First-principles data

amorphous InGaZnO4, In atom (bonded to 6 O; 3.41 Å from the defect) at an O vacancy holding one H (charge +1; as H on metal; the missing O was bonded to 1 In and 3 Ga; nearest metals Ga at 2.0 Å, Ga at 2.3 Å, Ga at 2.4 Å, In at 2.5 Å and Ga at 3.7 Å) / HSE06 on r²SCAN geometries (remark: such values missed their lab check, which had only other elements; a learned potential made the glass; the sign means little, as η is near 1) / quadrupole coupling constant C_Q of ¹¹⁵In 184 MHz